Simulation summary

| Compound | System | Functional | Remark | Zn 2p3/2 BE (vs. E_vac of the adsorbate-free surface, one-point calibration to experiment) [eV] |
|---|---|---|---|---|
| clean amorphous InGaZnO4 surface | surface Zn atom (bonded to H and 3 O; 1.7 Å below the adsorbate-free surface's top heavy atom) beside intact adsorbed SiHMe3, coverage 0.86 per nm² | PBEsol ΔSCF on r²SCAN+rVV10 geometries | its lab check passed, but had no case like this; one small patch, and a learned potential made the glass; its calibration, in a metal, may not carry over; at best metastable, as a reacted form is lower | 1027.51 |